1. amorphous mixed oxide of indium, gallium and zinc in the atomic proportions 3:2:1, In atom (bonded to 6 O; 2.74 Å from the defect) at an O vacancy holding two H (charge +2; as one H on metal and a hydroxyl; the missing O was bonded to 3 In and 1 Ga; nearest metals In at 2.1 Å, In at 2.2 Å, Ga at 2.4 Å, In at 2.4 Å and Ga at 3.7 Å): HSE06 on r²SCAN geometries (remark: such values missed their lab check, which had only other elements; a learned potential made the glass) ¹¹⁵In quadrupole coupling C_Q (eQV_zz/h) 180 MHz
2. uncovered (111) face of rhodium, band of the Rh-O stretch of O bonded to Mo and Rh (one mode per cell) at the reacting site after the step MoO2Cl* → MoO2* + Cl* (earlier: MoO2Cl2 dissociates at its bond to Cl), supercell cross-section 1.0 nm²: r²SCAN+rVV10 (remark: not checked against measurements; the product may have lower forms) IR intensity per cell from the dynamic dipole normal to the surface 5.7 km/mol
3. bare Ge(100), with buckled dimers (p(2×2)), C atom (bonded to H and 2 C; one of 4 alike) of intact adsorbed benzene, coverage 0.78 per nm²: PBEsol ΔSCF on r²SCAN+rVV10 geometries (remark: not checked against measurements) core-level C 1s binding-energy shift (relative to C bonded to H and 2 C in gaseous C6H6) -1.57 eV
4. gas-phase formation of ScHBr₂ and SiHBrCl₂ from ScBr₃ and SiH₂Cl₂ via ligand exchange: ωB97X-D3(BJ) singlet TS entropy with respect to the isolated reactants (step 1 of 2, 298 K, 1 bar) -177.3 J/(mol K), change in zero-point energy from the free reactants to the transition state of step 1 of 2 on the singlet surface 3.9 kJ mol⁻¹
5. zinc-blende GaAs, nitrogen interstitial, total magnetization (μB): 0 for q = +1, 1 for q = 0, metastable minimum for q = +1: HISS mass-weighted displacement ΔQ between charge states +1 and 0 1.27 amu^½ Å, largest atomic displacement between the +1 and 0 charge states 0.05 Å
6. MeCp adsorbed on Ir(100): optB88-vdW//rev-vdW-DF2 (remark: the same calculation in rev-vdW-DF2 missed its lab check) E_f (vs. CH₄(g), H₂(g)) 3.42 eV
7. Ge:Zn (Fd-3m, 3.12 at.% substitutional, N_Zn = 1.4×10²¹ cm⁻³), periodic dopants in the neutral charge state, undoped r2SCAN lattice vectors, spin-orbit effects omitted, bottom of the conduction band taken at L: TASK on r²SCAN geometries (remark: not checked against measurements) number of delocalised holes introduced per dopant 2
8. α-Al₂O₃ (space group R3̄c), vacancy-germanium pair (V_{O}–Ge_{Al}), total magnetic moment 1 μB for q = +2 and 0 μB for q = +1: HSE06 (remark: one charge is never the lowest (negative U)) mass-weighted displacement ΔQ between charge states +2 and +1 3.88 amu^½ Å, largest atomic displacement between the +2 and +1 charge states 0.43 Å
9. Y/V co-doped tetragonal Hf₀.₅Zr₀.₅O₂ (P42/nmc) with 9.38% Y and 9.38% V on the cation sites, 0 GPa, Hf₁₃Zr₁₃Y₃V₃O₆₄ quasirandom supercell, single configuration: r²SCAN+rVV10 (remark: this method missed its lab check; the polar phase is strongly distorted) energy referenced to the polar Pca21 structure -30.1 meV per formula unit
10. amorphous InZnO_x (In/Zn = 1/1), In atom (bonded to 6 O; 3.80 Å from the defect) at an O vacancy (charge 0; the missing O was bonded to 2 In and 2 Zn; nearest metals In at 1.7 Å, In at 2.0 Å, Zn at 2.1 Å, Zn at 2.5 Å and In at 3.6 Å): r²SCAN (remark: such values missed their lab check, which had only other elements; a learned potential made the glass) ¹¹⁵In quadrupole coupling C_Q (eQV_zz/h) -190 MHz, asymmetry parameter η of the electric field gradient tensor 0.77
11. HfZrO₄ (space group Pc), vacancy-tantalum pair (V_{O}–Ta_{Hf}), polar orthorhombic phase, Hf and Zr in alternate (001) planes, charge -1, on the O site with 2 Hf at 2.12 to 2.24 Å and 2 Zr at 2.15 to 2.26 Å, atom: Zr with 6 O at 2.06 to 2.27 Å, 2.1 Å from the defect: HSE06 ΔSCF on r²SCAN geometries (remark: such values missed their lab check, which had only other elements) Zr 3d BE shift vs. pristine crystal -1.94 eV
12. Al(C₂H₅)₃* → Al(C₂H₅)₂* + C₂H₅* on CH₂CHCH₂-precovered (3.0 nm⁻²) Al/Rh-terminated RhAl(110), cell cross-section 1.01 nm^2: RPBE//rev-vdW-DF2 (remark: the barrier may be too high, as the path starts above the reactants' lowest state; no saddle was found on the path) E_max of the proposed path vs. gas-phase reactant 1.62 eV, E_top − E_top(clean surface) for the proposed reaction path, both vs. gas phase 1.42 eV